Computed values

PBEsol gives monoclinic Cu3NCl2I in Pm a DOS within ~0.2 eV of EF of 0.736 states/eV per atom, a spin polarisation near the Fermi level of -20.13 % and a largest single-site spin moment (m_max) of 0.200 Bohr magnetons.
vdW-DF-cx predicts that trigonal MgZnO2 in P-3m1 (at 5 gigapascals) has a volume of 9.4 Å^3/atom.
PET-OMat-S (machine-learned potential) predicts that rhombohedral NiPtBr6 in R-3 (remark: not the ground state) has a heat of formation of -0.37 eV per atom.
SevenNet-0 (machine-learned potential) predicts that trigonal InGa5P5Sb in P3m1 ((0001) in-plane biaxial strain of +2.4%, no out-of-plane cell relaxation) has a lowest q = 0 optical phonon frequency ν_opt (minus sign if imaginary) of 29.34 cm-1.
PBEsol predicts that Ca2O2BrCl2 in C2/m has a S-wave velocity of the polycrystalline material of 2.188 km/s and a Debye temperature from elastic constants of 264.9 K.
r2SCAN gives tetragonal PtAu2In in I-4m2 a bulk resistivity at room temperature of 10.9 uOhm cm.
HSE06 gives PtSi in P4/nmm a DOS within ~0.2 eV of EF of 0.097 states/eV per atom.
r2SCAN gives Mg3Te2S in Cc (-0.75% biaxial strain in the (001) plane) a volume of 29.3 Å^3/atom.
SevenNet-0 (machine-learned potential) gives tetragonal SrCuGe3 in I4mm a lowest q = 0 optical phonon frequency ν_opt (minus sign if imaginary) of 58.82 cm-1.
MACE-MPA-0 (machine-learned potential) predicts that orthorhombic RuNiCuAl3 in Amm2 has a volume of 13.3 Å^3/atom.
PET-MAD-S 1.6 (machine-learned potential) predicts that cristobalite-type germanium(IV) oxide in P41212 has a lowest q = 0 optical phonon frequency ν_opt (minus sign if imaginary) of 70.02 cm-1.
HISS gives rock-salt zirconium(III) nitride in Fm-3m ([001]–[110] shear strain: +4.5%) (remark: without LO-TO splitting) a highest-frequency Γ mode without LO–TO splitting of 529 cm-1.
r2SCAN gives rhombohedral LaHfP2 in R-3m a calculated density of 7.142 g/cm^3, an average nearest-neighbor distance ⟨dNN⟩ of 2.742 Å, a lattice parameter a of 3.925 Å, a c of 19.84 Å and a mean La-site bond distance (CN = 6) of 2.949 Å.
PBEsol gives monoclinic CaGaH5 in P21 a lowest q = 0 optical phonon frequency ν_opt (minus sign if imaginary) of 26.93 cm-1.
HSE06 gives monoclinic SrAsH in P21/m (remark: without LO-TO splitting) a highest-frequency Γ mode without LO–TO splitting of 2002 cm-1.
PBEsol gives tetragonal TiTaWRu in P4mm an elastic modulus C13 of 159.5 GPa, an elastic modulus C33 of 402.2 GPa, an elastic modulus C44 of 94.00 GPa, an intraband plasma frequency ωp (isotropic average) of 5.685 eV, an ωp (basal plane) of 5.968 eV and a Drude plasma energy ħω_p along the c axis of 5.073 eV.
PET-OMat-S (machine-learned potential) predicts that tetragonal TiPd2Cu in I4/mmm has a volume of 14.4 Å^3/atom.
HSE06 gives triclinic Lu5TlWO12 in P1 a calculated energy gap of 4.05 eV.
EAM (force field) predicts that tetragonal Ti5MoCo4 in P4/mmm ((110) in-plane biaxial strain of +1.5%, no out-of-plane cell relaxation) has a lowest q = 0 optical phonon frequency ν_opt (minus sign if imaginary) of 69.90 cm-1.
Experimentally, BaS (Fm-3m) has a density of 4.25 g/cm³. r2SCAN gives rhombohedral barium monosulfide in R3m a calculated density of 4.269 g/cm^3, an average nearest-neighbor distance ⟨dNN⟩ of 3.196 Å, a lattice parameter a of 4.432 Å, a c of 23.23 Å and a mean Ba-site bond distance (CN = 6) of 3.209 Å.
PBEsol predicts that monoclinic ScBiO3 in Cc (+3% isotropic strain within the (100) plane) has a lattice parameter a of 9.722 Å, a b-axis length of 5.955 Å, a c of 10.31 Å, a calculated density of 7.137 g/cm^3, an average nearest-neighbor distance ⟨dNN⟩ of 2.117 Å and a shortest bond length from Bi to its first coordination sphere of 2.197 Å.
r2SCAN predicts that SrN3I in P21/m (remark: doubtful) has a harmonic average of the effective mass of holes over crystal directions of 0.876 m_0.
PBEsol predicts that rhombohedral CsRb2Na3P2 in R-3m has a lowest q = 0 optical phonon frequency ν_opt (minus sign if imaginary) of -32.59 cm-1.
r2SCAN predicts that tetragonal Pb4S2SeTe in P4mm (uniaxially strained by +4.5% along [100]) has a strain energy Es of 9.962 meV atom⁻¹ and an axial stress under uniaxial loading (tensile positive) of 2.404 GPa.